First-principles data

Compound & Case & Theory & Remark & Result \\
\hline
a-SiN:H with 20 at.% H (Si$_{44}$N$_{62}$H$_{26}$ model) & reaction Si-N + H2S → Si-SH + H-N of one molecule with one Si-N bond, search over bonds of this kind, lowest result & r2SCAN+rVV10 & barely checked against measurements; the glass is a bond-switching model; probably about 0.2 eV too low, to judge by coupled cluster on molecules; includes a lasting rearrangement of the glass & reaction barrier measured from the free molecule and the empty glass 0.15 eV \\
the gas-phase ion-pair formation e⁻ + SiMe2(NMe2)2 → SiMe2(NMe2)⁺ + NMe2⁻ + e⁻ & - & PBE0-D3(BJ)//ωB97X-D3(BJ) & not checked against measurements & thermochemical threshold E$_{th}$(0 K) 8.96 eV \\
In-Ga-Zn oxide (amorphous, 2:2:1 metal atomic ratio) & O atom (bonded to 2 In, 1 Ga and 1 Zn at 1.98 to 2.22 Å), no defects, quench #6 & LAK on r2SCAN geometries & such values missed their lab check; a learned potential made the glass & C_Q (e²qQ/h) of ¹⁷O -2.41 MHz \\
gallium(III) arsenide & Zr$_{Ga}$ defect, charge +1, atom: As with 4 Ga at 2.45 to 2.46 Å, 4.7 Å from the defect & PBEsol ΔSCF on r2SCAN geometries & such values missed their lab check; one k-point can split like atoms by about 0.3 eV & As 3d core-level shift relative to the perfect crystal 0.20 eV \\